| crystal | space group | system | theory | remark | result | observed |
|---|---|---|---|---|---|---|
| V6Al2C | Immm | - | r2SCAN meta-GGA | - | density of states within about 0.2 eV of the Fermi level 0.605 states/eV per atom | - |
| Ga4P3As | I-42m | - | PET-OMat-S (machine-learned potential) | - | volume 21.6 Å³ per atom | - |
| FeHf2Si2 | P4/mbm | - | GGA-PBEsol | - | density of states within about 0.2 eV of the Fermi level 0.582 states/eV per atom | - |
| Ti3VSe3Te5 | P3m1 | - | rev-vdW-DF2 | - | formation energy -0.67 eV per atom | - |
| Cs4Mg2SnSi | Amm2 | - | r2SCAN meta-GGA | - | volume 45.2 Å³ per atom | - |
| ZrTi3O8 | Cm | - | r2SCAN meta-GGA | - | volume 12.7 Å³ per atom | - |
| KNaTa2O6 | Amm2 | - | GGA-PBEsol | doubtful | electron effective mass 0.39 electron masses | - |
| In2GaAl2BAs6 | P1 | ordered, space group Cm, 30% unlike pairs | GGA-PBEsol | - | volume 22.7 Å³ per atom | - |
| K2NiF4-type Ba2ZrO4 | - | [001], [100] shear strain component = +4.5% | vdW-DF2 | - | computed band gap 3.18 eV | - |
| LaPt2Pb2 | P4/nmm | - | MS-B86bl | - | density of states within about 0.2 eV of the Fermi level 0.579 states/eV per atom | - |
| CsAgSe | Cmcm | - | HSE06 hybrid DFT | doubtful | hole mass (harmonic mean over directions) 1.343 m_e | - |
| Sc3PtCu2Al3 | P-62m | - | TPSS | - | density of states within about 0.2 eV of the Fermi level 0.585 states/eV per atom | - |
| NaYO2 | R-3m | - | GW (G0W0@PBEsol) | - | computed smallest direct gap 6.257 eV | - |
| Hg2Zn4SeTe5 | P3m1 | - | GGA-PBEsol | - | volume 29.0 Å³ per atom | - |
| Ca2CrO3Cl | P4/nmm | - | r2SCAN+rVV10 | - | bulk modulus 87 GPa | - |
| C10H8Cl2CuI2N2 | P-1 | - | optB88-vdW | - | hole mass (harmonic mean over directions) 2.124 m_e; largest spin moment on one atom 0.475 μB | - |
| Ta2NbMo3 | R-3m | - | GGA-PBEsol | without LO-TO splitting | highest zone-center phonon 377 cm⁻¹ | - |
| Nb4WMo3 | I4/mmm | ordered, space group I4/mmm, 50% unlike pairs | OFR2 | - | computed band gap 0.00 eV | - |
| rhombohedral USrO4 | - | - | HSE06 hybrid DFT | - | computed smallest direct gap 3.919 eV; hole mass (harmonic mean over directions) 1.474 m_e | - |
| Ba2MgMoO6 | P4/mmm | ordered, space group P4/mmm, 33% unlike pairs | GGA-PBEsol | - | volume 13.3 Å³ per atom | - |
| Li4OBr2 | I4/mmm | ε_biax = +2% in the (110) plane, all other strains zero | r2SCANh | - | computed smallest direct gap 6.159 eV | - |
| WRu6Ti5 | Cmmm | - | HSE06 hybrid DFT | - | density of states within about 0.4 eV of the Fermi level 0.361 states/eV per atom | - |
| CaCuO2 | P4/mmm | [001], [100] shear strain component = +5.4% | HSE06 hybrid DFT | - | computed band gap 0.00 eV | unstrained CaCuO2 (P4/mmm): band gap = 1.5 eV |
| InGeTe3 | R-3 | (0001)-plane biaxial strain: -4.5% | PBEsol0 | - | computed smallest direct gap 1.310 eV | - |